Within r²SCAN+rVV10, SF4 on freestanding 1L-MoS2 (molecularly adsorbed at 0.72 per nm²) is found to have a closest nonbonded S···S contact between adsorbate and surface of 3.21 Å and a largest adsorption-induced change in S-F bond length of 0.008 Å.